{"formula": "orthorhombic TaIr2", "sg": "Cmmm", "case": "(010) facet, 18.0-Å-thick slab", "xc": "MACE-MPA-0 (machine-learned potential)", "surface energy [J/m2]": 2.88}
{"formula": "trigonal KBiS2", "sg": "P-3m1", "case": "(10-10) facet, 3.5-Å-thick slab", "xc": "MS1", "remark": "doubtful: it includes the strain energy of another functional's geometry", "surface energy [J/m2]": 0.50}
{"formula": "trigonal Ta2Nb", "sg": "P-3m1", "case": "(10-10) facet, 12.0-Å-thick slab", "xc": "DFT-r2SCAN", "surface energy [J/m2]": 2.91}
{"formula": "tetragonal YAu2", "sg": "I4/mmm", "case": "(001) facet, 4.5-Å-thick slab", "xc": "HSEsol", "remark": "doubtful: it includes the strain energy of another functional's geometry", "surface energy [J/m2]": 1.35}
{"formula": "rhombohedral CoPt2Al4", "sg": "R-3m", "case": "(0001) facet, 13.5-Å-thick slab", "xc": "HSEsol+SOC", "remark": "doubtful: it includes the strain energy of another functional's geometry", "surface energy [J/m2]": 1.63}
{"formula": "orthorhombic RuNi5", "sg": "Pmmn", "case": "(010) facet, 11.2-Å-thick slab", "xc": "CHGNet 0.3.0 (machine-learned potential)", "surface energy [J/m2]": 1.73}
{"formula": "Ti2Pt3Zn2", "sg": "R-3m", "case": "(0001) surface, 13.2 Å film", "xc": "DFT-PBEsol", "surface energy [J/m2]": 0.99}
{"formula": "monoclinic Sr5Si4", "sg": "C2/m", "case": "(010) facet, 7.2-Å-thick slab", "xc": "DFT-r2SCAN", "surface energy [J/m2]": 0.93}
{"formula": "tetragonal CrNiN2", "sg": "I-42d", "case": "(110) facet, 9.1-Å-thick slab", "xc": "DFT-PBEsol", "surface energy [J/m2]": 1.56}
{"formula": "kotulskite (PdTe)", "case": "(10-10) facet, 3.6-Å-thick slab", "xc": "DFT-r2SCAN", "surface energy [J/m2]": 0.37}
{"formula": "cubic TmHg", "sg": "Pm-3m", "case": "(110) facet, 5.2-Å-thick slab", "xc": "DFT-r2SCAN", "remark": "doubtful: the cells may be in different spin or electronic states, so their differences needn't come from the stated change", "surface energy [J/m2]": 0.66}
{"formula": "monoclinic Ba2AuN2", "sg": "C2/c", "case": "(010) facet, 8.5-Å-thick slab", "xc": "r²SCAN+D4", "surface energy [J/m2]": 0.63}
{"formula": "orthorhombic TaNb5Ru6", "sg": "Immm", "case": "(001) facet, 12.6-Å-thick slab", "xc": "DFT-HSE06", "remark": "doubtful: it includes the strain energy of another functional's geometry", "surface energy [J/m2]": 2.82}
{"formula": "SrLa4Se5", "sg": "I4/mmm", "case": "(110) surface, 12.1 Å film", "xc": "DFT-PBEsol", "surface energy [J/m2]": 0.57}
{"formula": "tetragonal NbCuAl", "sg": "I4mm", "case": "(100) facet, 5.7-Å-thick slab", "xc": "MACE-MPA-0 (machine-learned potential)", "surface energy [J/m2]": 1.88}
{"formula": "InAl2As3", "sg": "Cmc21", "case": "(110) surface, 12.3 Å film", "xc": "DFT-HSE06", "surface energy [J/m2]": 0.62}
{"formula": "tetragonal Hf5NbIn2", "sg": "I4/mmm", "case": "(100) facet, 6.5-Å-thick slab", "xc": "PET-OMAD-S (machine-learned potential)", "surface energy [J/m2]": 1.53}
{"formula": "tetragonal Pt3Ni5", "sg": "P4/mmm", "case": "(110) facet, 5.6-Å-thick slab", "xc": "DFT-PBEsol", "surface energy [J/m2]": 2.47}
{"formula": "monoclinic Rb4Au2O", "sg": "C2/m", "case": "(010) facet, 10.8-Å-thick slab", "xc": "DFT-PBEsol", "surface energy [J/m2]": 0.22}
{"formula": "tetragonal Pt5Pd3", "sg": "P4/mmm", "case": "(110) facet, 3.9-Å-thick slab", "xc": "DFT-HSE06", "remark": "doubtful: it includes the strain energy of another functional's geometry", "surface energy [J/m2]": 1.90}
{"formula": "orthorhombic LaIrIn2", "sg": "Cmcm", "case": "(001) facet, 4.1-Å-thick slab", "xc": "DFT-HSE06", "remark": "doubtful: it includes the strain energy of another functional's geometry", "surface energy [J/m2]": 1.22}
{"formula": "orthorhombic ZrInSn", "sg": "Cmcm", "case": "(001) facet, 6.2-Å-thick slab", "xc": "r²SCAN+SOC", "remark": "doubtful: it includes the strain energy of another functional's geometry", "surface energy [J/m2]": 1.20}
{"formula": "Li2O", "sg": "P42/mnm", "case": "(001) surface, 10.7 Å film", "xc": "DFT (LDA)", "remark": "doubtful: it includes the strain energy of another functional's geometry", "surface energy [J/m2]": 1.34}
{"formula": "Ti2VSi2Ge", "sg": "Cmmm", "case": "(100) surface, 10.6 Å film", "xc": "DFT-r2SCAN", "surface energy [J/m2]": 1.55}